Simulation summary

GdCu₈Cd₃AlSn₃Se₄S₁₂ in Pm by r2SCAN (remark: the magnetic order is undecided) => maximum local moment m_max 6.95 μB, Js 0.12 T, lowest energy among non-FM spin configurations, referenced to FM -1 meV per magnetic atom
TbCu2Si2 in I4/mmm by r2SCAN (remark: 4f moments left out) => magnetization M 0.0 μB/atom
ZnAl2P2S in P3m1 by derived from a search for surface states (r2SCAN) => fraction of the bulk semilocal band gap retained at the surface 83 %
TlHf2S4 in Pnma by r2SCAN => density 7.45 g/cm³, signed distance to the hull of all other phases (positive above) 67 meV per atom, energy of cohesion 5.29 eV atom⁻¹, DOS at EF 0.41 per eV per atom
Ge₁₅Se₂ in P3̄m1 by HSE06 => calculated smallest direct gap 0.78 eV
Lu2HgSe2S2 in C2/m by r2SCAN+rVV10 => V/N 25 Å³/atom
WB₃ in P3̄m1 by r2SCAN => enthalpy of formation -0.3 eV atom⁻¹
Li₅V₄O₁₂F in P2₁/c by r2SCAN+rVV10 => calculated energy gap 2.9 eV
Sr3PtBi2 in Pnma by r2SCAN+rVV10 => average formation energy E_f for a vacancy set 1.19 eV
Ti₂Ir₂PtZn (100) in Cmmm by r2SCAN => E_surf 1.9 J m-2
La23MoO26(O2)11 in Pm by r2SCAN => enthalpy of formation -3.1 eV atom⁻¹
Mn(TeO₄)(TeO₃) in P3̄ by r2SCAN+U+rVV10 => magnetization M 0.0 μB/atom